crystal	symmetry	case	functional	remark	result
wurtzite GaN	-	N-site As complexed with a Ga-site vacancy (As_N–V_Ga), net spin 0 μB at charge -1 and 1 μB at charge -2	r2SCAN meta-GGA	the same atoms are lower as another defect; one charge is never the lowest (negative U); such values missed their lab check	emission linewidth at 0 K for hole capture by the -2 charge state 0.34 eV
HfO₂	Pca2₁	Hf-site Ta (Ta_Hf), net spin 1 μB at charge 0 and 2 μB at charge -1	r2SCAN meta-GGA	such values missed their lab check	emission linewidth at 0 K for hole capture by the -1 charge state 0.51 eV